Simulation summary

With PET-MAD-S 1.6 (machine-learned potential), we obtain for a (100) slab of ordered SrZr0.5Ti0.5O3 (I4/m) (5.6 Å film) a surface energy of 1.10 J/m2.
Calculations on a (11-20) slab of CoAuTl2Al2 (R-3m) (4.2 Å film) with DFT (PBEsol) (remark: doubtful: it includes the strain energy of another functional's geometry) yield a surface energy of 1.08 J/m2.
With optB88-vdW, we obtain for a (100) slab of NiSi (nickel monosilicide) (Pmmn) (13.3 Å film) (remark: doubtful: it includes the strain energy of another functional's geometry) a surface energy of 1.57 J/m2.
With BLYP, we obtain for a (11-20) slab of hexagonal zinc telluride (P63mc) (4.3 Å film) (remark: doubtful: it includes the strain energy of another functional's geometry) a surface energy of 0.10 J/m2. Measurements on ZnTe (F-43m) find a surface energy of 0.56 J/m² ((110) face, fracture energy, fracture experiments).
With PET-OMAD-S (machine-learned potential), we obtain for a (100) slab of TiPdSi2 (Pmn21) (5.9 Å film) a surface energy of 1.39 J/m2.
Calculations on a (11-20) slab of ordered Mg0.5Zn0.5O (R-3m) (9.0 Å film) with DFT (PBE) (remark: doubtful: it includes the strain energy of another functional's geometry) yield a surface energy of 1.98 J/m2.
With DFT (PBEsol), we obtain for the (010) surface of AlIn5As6 (Cm) (12.7 Å film) a surface energy of 0.55 J/m2.
With DFT (PBEsol), we obtain for a (110) slab of Ca3CdO4 (P4/mmm) (4.8 Å film) a surface energy of 0.69 J/m2.
With DFT (PBE), we obtain for a (110) slab of HfPtS2Se2 (Imm2) (10.6 Å film) a surface energy of 0.44 J/m2.
Calculations on a (11-20) slab of ordered ZnS0.8Se0.2 (R3m) (5.8 Å film) with PET-MAD-S 1.6 (machine-learned potential) yield a surface energy of 0.55 J/m2.
Calculations on a (110) slab of alpha-stannous sulfide (9.5 Å film) with DFT-LDA (remark: doubtful: it includes the strain energy of another functional's geometry) yield a surface energy of 0.56 J/m2.
With PET-OMat-S (machine-learned potential), we obtain for a (010) slab of CoFe (Cmmm) (8.0 Å film) a surface energy of 2.30 J/m2.